## CsP$_4$F$_{13}$ [I-4, no. 82]
HSE06@PBE results
calculated energy gap: 6.24 eV